CHOH adsorbed on Mo(110) precovered with 3.6 PF3 per nm², 1.12 nm² cell / RPBE//rev-vdW-DF2 (remark: the same calculation in rev-vdW-DF2 missed its lab check on clean surfaces) / ΔEf (vs. CH₄(g), H₂O(g), H₂(g)): 1.50 eV
reaction AlH3(N(CH3)3)* → AlH3* + N(CH3)3* on Al-terminated θ-CuAl2(001) precovered with 21.9 Cu per nm², surface cell area 1.46 nm² / harmonic transition-state theory on optB88-vdW//rev-vdW-DF2 (remark: the same calculation in rev-vdW-DF2 missed its lab check on clean surfaces' barriers; the surface itself rearranges; the layer rearranges into a lower form than its reference; an adsorbed state may be short-lived; it may split as it lands; the layer has a lower arrangement that the search missed; counts from the reactant's rearranged layer; the layer is metastable; may be too fast, as any rise to the separated fragments isn't counted) / log10 k_fwd (s⁻¹) at 200 °C: 6.1 / log10 k_fwd (s⁻¹) at 300 °C: 7.4 / log10 k_fwd (s⁻¹) at 400 °C: 8.3
β-Ga₂O₃, N-Mg pair (N_O–Mg_Ga), charge 0, on the O site with 3 Ga at 1.84 to 1.94 Å and the Ga site with 6 O at 1.94 to 2.07 Å, atom: N with 1 O at 1.57 Å, 2 Ga at 1.93 Å and 1 Mg at 2.12 Å, part of the defect / PBEsol ΔSCF on r²SCAN geometries (remark: such values missed their lab check) / ΔEB(N 1s) relative to N_O (q = -1): 3.01 eV
dangling bond on nitrogen bridging two silicon atoms, with fluorine introduced, near the interface of a Si₂N₂O film on (001)-oriented Si, within non-crystalline Si₂N₂O, 4.6 Å from interface no. 1 / HISS (remark: one site in one model; shallow levels aren't counted; a lower structure may be missing) / q for all EF within the Si band gap: 0.00 e
amorphous In-Ga-Zn oxide (In:Ga:Zn = 5:1:3), O atom (bonded to 2 In, 1 Ga and 1 Zn; 2.54 Å from the defect) at an O vacancy (charge +2; the missing O was bonded to 2 In and 2 Zn; nearest metals In at 2.3 Å, In at 2.5 Å, Zn at 2.5 Å, Zn at 2.7 Å and Zn at 2.8 Å) / r2SCAN (remark: such values missed their lab check; a learned potential made the glass; includes a lasting rearrangement of the glass) / ¹⁷O quadrupole coupling constant (C_Q): 1.15 MHz / electric field gradient asymmetry parameter: 0.67
amorphous 1:3:2 indium-gallium-zinc oxide, Zn atom (bonded to 4 O; 3.55 Å from the defect) at an O vacancy holding one H (charge +1; as H on metal; the missing O was bonded to 3 Ga; nearest metals Ga at 1.8 Å, Ga at 1.8 Å, Ga at 3.3 Å, Ga at 3.4 Å and Ga at 3.4 Å) / r2SCAN (remark: such values missed their lab check; a learned potential made the glass) / ⁶⁷Zn C_Q: 13.2 MHz / electric field gradient asymmetry parameter: 0.74
intermediate II of the aqueous-phase cleavage of Si–O in Si(OSiH₃)₂(OH)–OH (SiO₂ cluster) by HF₂⁻ together with NH₄⁺, 3 further explicit waters, etchant at 1 mol/L, its parts already together, associative path; at this point: adduct / ωB97M-V/SMD//B3LYP-D4 / Si-O Wiberg bond order (bond to the leaving group): 0.73 / IAO partial charge of the central Si: 1.91 e / intrinsic atomic orbital (IAO) charge of the departing oxygen: -0.91 e / Wiberg bond order of the new Si–F bond: 0.49
wurtzite BeO, Ga atom occupying a Be lattice site, charge state -1, free-carrier scattering neglected, defect concentration 1 × 10²⁰ cm⁻³, directionally averaged / PBEsol (partly with r²SCAN force constants) + T-matrix and Boltzmann transport (remark: the same calculation in r2SCAN missed its lab check on dopants that give free carriers) / κL (300 K, defect mass perturbation only): 192 W/mK
wurtzite GaN (P63mc), Sc on Ga's site next to interstitial N, charge 0, spin 1/2, about C1 symmetry, nucleus: Ga with 4 N at 1.84 to 1.93 Å, 1.84 Å from the atom with the most spin / DD-PBE0 on HSE06 geometries / nuclear quadrupole coupling constant (NQCC) of gallium-69: 10.9 MHz / local spin population from Voronoi analysis: 0.000 electrons
indium zinc oxide (amorphous, 1 In per 2 Zn), O atom (bonded to 3 Zn; to 4 Zn without the defect; 2.73 Å from the defect) at interstitial H (charge -1; as H on metal; nearest metals Zn at 1.7 Å, In at 2.0 Å, Zn at 2.7 Å, In at 2.8 Å and Zn at 2.9 Å) / HSE06 on r²SCAN geometries (remark: such values missed their lab check; a learned potential made the glass; usually not the lowest form at this charge; includes a lasting rearrangement of the glass) / ¹⁷O quadrupole coupling constant (C_Q): 5.11 MHz
the reaction Mo(CO)6* → Mo(CO)5* + CO* on Si-terminated tetragonal MoSi2(112) precovered with 3.6 N(CH3)2 per nm², 1.65 nm² cell / RPBE//rev-vdW-DF2 (remark: it binds differently on the clean surface) / transition-state energy relative to that on the clean surface, both referenced to the gas phase: 2.79 eV
cassiterite (SnO₂), Ni atom occupying a Sn lattice site, charge -1, spin 3/2, about D2h symmetry, nucleus: Sn with 6 O at 2.06 to 2.07 Å, 5.74 Å from the atom with the most spin, mean of 8 alike / HSE06 (remark: the ground state is unsure; the isotropic part lacks core polarization) / smallest-magnitude principal value of the ¹¹⁹Sn hyperfine tensor: 1.56 MHz / ¹¹⁹Sn HFC tensor principal value (second largest in magnitude): 1.94 MHz / tin-119 hyperfine tensor eigenvalue with the largest absolute value: 2.07 MHz
B-substituted Ge dangling-bond site (two Ge and one O back-bonds) near the HfO₂/Ge(001) interface, 0.3 Å from the bottom HfO₂/Ge(001) interface (interface 2), on the Ge side / HSE06 (remark: one site in one model) / net spin magnetic moment in charge state -1: 1 Bohr magnetons / minimum bond length at the B atom (B–Ge bond), charge state -1: 2.039 Å / q_IAO(B), charge state -1: -0.17 e / largest atomic Hirshfeld spin population, on B, charge state -1: 0.62 Bohr magnetons
aqueous reaction of H₃PO₄ with NbO(OH)₂-NHNbO(OH)₂ (a model cluster for the oxidised surface of niobium nitride) that breaks the Nb–N bond, 3 additional explicit water molecules, 1 M etchant, pathway in which the metal first binds the incoming group / LC-ωPBE-D3(BJ)/SMD//B3LYP-D4 (remark: this method missed its lab check; includes the metal's uptake of water; the metal may hold too few waters; forms with a further bridge, which can be much lower, were left out) / Gibbs free energy of the product complex relative to the separated reactants at 25 °C: -162.9 kJ/mol
gaseous LaCp2Br, name: bromobis(cyclopentadienyl)lanthanum / B2GP-PLYP-D3(BJ)//ωB97X-D3(BJ) (remark: not checked against measurements) / vertical ionization potential: 8.54 eV / adiabatic IE: 8.09 eV / EA_vert: 0.60 eV / adiabatic electron affinity Eea: 0.72 eV / vertical detachment energy of the anion: 0.73 eV
RuSi (Pm3̄m), diffusion of interstitial Li / r2SCAN / net Bader charge of the Li atom in the transition state: 0.73 e / m_Li at the TS: 0 Bohr magnetons / relaxation volume ΔV_rel at the transition state: 14.1 Å^3 / closest Li-Si contact in the saddle-point configuration: 1.97 Å / closest Li-Ru contact in the saddle-point configuration: 2.18 Å
perovskite BaZrO3 with 2 Ga for Zr and 1 O vacancy in 8 formula units, lowest arrangement found, stress-free, space group Amm2, pseudocubic axes a ≤ b ≤ c / LDA (remark: not checked against measurements; includes local shifts around the defects) / average polar displacement of Zr along a: 0.004 Å / mean Zr polar displacement along the b axis: 0.004 Å / average polar displacement of Zr along c: 0.000 Å / ionic dipole moment per unit volume from formal charges: 0.6 μC/cm2
a-InGaZnO₄ cooled at a rate of 3 × 10¹² K/s, Ga atom (bonded to 4 O at 1.81 to 1.88 Å) (the 2nd highest in coupling of 3 such), defect-free, melt-quenched sample 6 / LAK on r²SCAN geometries (remark: such values missed their lab check; a learned potential made the glass) / gallium-71 quadrupolar coupling C_Q: -11.7 MHz
reaction Ru(acac)2(CO)2* → Ru(acac)2(CO)* + CO* on Al-terminated RuAl(100) precovered with 1.9 acac per nm², 1.61 nm² cell, acac: acetylacetonate / rev-vdW-DF2 (remark: this method missed its lab check on clean surfaces' barriers) / transition-state energy relative to that on the clean surface, both referenced to the gas phase: -0.43 eV
SiH₂I₂* → SiHI₂* + H* step on Ni-terminated δ-Ni₂Si (100) (indexed with b < a < c) bearing a precoverage of 22.9 Ni per square nanometre, surface cell area 1.05 nm² / RPBE//rev-vdW-DF2 (remark: not checked against measurements; it may split as it lands; an adsorbed state may be short-lived) / ΔrE for separately adsorbed species: -1.81 eV
Si(110):H (1 H on each outermost Si), recoil ejection of H from the surface, outermost H held by 1 H-Si bond to the surface, knocked at 50° to the outward normal with a random open azimuth, 4.133 eV recoil, single trajectory, 1.25 nm² slab cell, 0 K / r²SCAN molecular dynamics / peak pull-back force F_max(H): 2.42 eV/Å / hydrogen height increase Δh at peak force: 0.49 Å / polar angle of the outgoing velocity as the H comes free: 85 degrees / surface-parallel component of the H kinetic energy at escape: 0.54 eV / kinetic energy of the substrate when H clears the surface: 0.05 eV / maximum substrate atom displacement at the moment of H escape: 0.09 Å
amorphous TiO₂ with one added Ni atom, EF = (E_VBM + E_CBM)/2 / DD-PBE0 on r²SCAN geometries (remark: not checked against measurements; a learned potential made the glass) / preferred charge state: 2 e
hydroxylated (1̄11) surface of monoclinic HfO₂ with 2.3 terminal and 2.3 bridging OH groups per nm², Cl atom (bonded to Hf of the surface) of reacted PCl3 (split into Cl2P (on Hf and O) and Cl (on Hf)), 0.76 nm⁻² coverage / r²SCAN ΔSCF on r²SCAN+rVV10 geometries (remark: its lab check passed, but had no case like this; other products may be lower) / binding energy Eb of the chlorine 2p3/2 level with respect to the vacuum level of the surface without adsorbates (calibrated to one measured line): 202.78 eV
reconstructed clean β-Si₃N₄(0001), recoil ejection of Si from the surface, kick 50° from the outward normal at a random open azimuth to the Si atom, which has 3 Si-N bonds to the surface and lies 0.66 Å below the highest atom, 1.50 nm² cell at 0 K, one trajectory after a recoil of 22.33 eV, the departing fragment being the kicked atoms with any ligands that hung on them, less any that have broken away / r²SCAN molecular dynamics / rise of the departing fragment at 60.52 fs: 3.54 Å / rise of the departing fragment at 71.24 fs: 4.01 Å / rise of the departing fragment at 99.06 fs: 4.50 Å